Simulation summary

atomic hydrogen adsorbed on ruthenium (0001) with chlorine preadsorbed at 5.9 atoms/nm², lateral cell area: 1.02 nm² by r2SCAN+rVV10//rev-vdW-DF2 (remark: the same calculation in rev-vdW-DF2 missed its lab check on clean surfaces) → formation energy (against H2(g)) -0.54 eV, change in adsorption energy from the clean surface (positive if weaker) 0.19 eV
Cl-terminated (-111) surface of monoclinic HfO2 with 9.2 Cl atoms per nm², reaction Hf(hfac)2* + 2 Cl* → Hf vacancy + HfCl2(hfac)2(g) at a top Hf atom (originally bonded to 4 O and 3 Cl), A = 1.31 nm² per surface cell by HSE06-D3(BJ)//r2SCAN+rVV10 (remark: not checked against measurements; includes the strain of a crowded layer; may include a rearrangement of the surface) → desorption energy of the etch product 2.01 eV
indium gallium zinc oxide [No. 160], Be_Ga center, ordered host, defect in charge state -1 by r2SCAN → distance from Be to O (the nearest O) 1.62 Å, stretching force constant between Be and O (the nearest O) 6.4 eV/Å², distance from Be to O (the 2nd to 4th nearest O) 1.74 Å, stretching force constant between Be and O (the 2nd to 4th nearest O) 0.8 eV/Å², distance from Be to O (the 5th nearest O) 3.17 Å, stretching force constant between Be and O (the 5th nearest O) -0.8 eV/Å²
α-cristobalite SiO2(101) with 4.9 single silanols per nm², reaction O-H* + BCl3 → O-BCl2* + HCl (first ligand exchange), 1.63 nm² cell by transition-state theory on ωB97M-V//r2SCAN+rVV10 (remark: r2SCAN+rVV10 missed its lab check on barriers; a lower path may exist; other bonds change too) → log10 of the rate of crossing the barrier in s⁻¹ (from the gas at 1 Torr, per free site, 100 °C) 4.0, log10 of the rate of crossing the barrier in s⁻¹ (from the gas at 1 Torr, per free site, 200 °C) 3.2, log10 of the rate of crossing the barrier in s⁻¹ (from the gas at 1 Torr, per free site, 300 °C) 2.7, log10 of the rate of crossing the barrier in s⁻¹ (from the gas at 1 Torr, per free site, 400 °C) 2.4
(110) face of bare molybdenum, ordered monolayer of the phosphonic acid C12H27O3P (R-PO(OH)2 → RPO3H* + ½ H2, R = dodecyl), Γ = 4.09 molecules nm⁻², 2/cell by BEEF-vdW on rev-vdW-DF2 geometries (remark: this kind of calculation missed its lab check; such changes were mostly too negative) → change in work function on coating -2.37 eV
dimerized Si0.5Ge0.5(100)-(2×1) with all dimer atoms singly capped by hydrogen, etch step (*Ge)(*GeH)(*Si)SiH + HF(g) → (*Ge)(*GeH)SiHF + *SiH (HF breaking the Si-Si back bond), target Si bound before the step to H at 1.49 Å, another Si at 2.36 Å and two Ge neighbours at 2.40 and 2.45 Å, 2.36 Å bond severed, in-plane cell area 1.22 nm² by HSE06-D3(BJ)//r2SCAN+rVV10 (remark: its k-points omit Γ, so the gap may be too wide; one random arrangement of the alloy) → calculated gap of the thin slab with its surface states (before the step) 2.07 eV, highest occupied level of the slab (before the step, relative to vacuum) -5.27 eV, lowest unoccupied level of the slab (before the step, relative to vacuum) -3.20 eV, calculated gap of the thin slab with its surface states (at the transition state) 2.09 eV, calculated gap of the thin slab with its surface states (with the products adsorbed) 2.15 eV
aqueous process that converts HF + Zn(OH)(OGa(OH)2(H2O))(H2O)2 to GaF(OH)2(H2O) + Zn(OH)2(H2O)2, 1 mol dm⁻³ in pure water, undissociated forms, no explicit solvent by r2SCAN-D4/SMD//B3LYP-D4 (remark: checked against only a few measurements; the continuum hydrates HF too weakly) → Gibbs energy of reaction at 25 °C 28.4 kJ/mol
bixbyite In2O3 [Ia-3], N on O's site next to Sn on In's site, charge 0, on the In site with 6 O at 2.18 Å by r2SCAN → Bader charge of O (mean over 2 atoms 2.3 Å from the defect's centre) -1.30 e, Bader charge of O (mean over 2 atoms 2.5 Å from the defect's centre) -1.29 e, Bader charge of In (mean over 2 atoms 2.6 Å from the defect's centre) 1.86 e, Bader charge of In (one atom 2.9 Å from the defect's centre) 1.87 e, Bader charge of O (one atom 3.2 Å from the defect's centre) -1.29 e, Bader charge of O (mean over 2 atoms 3.4 Å from the defect's centre) -1.29 e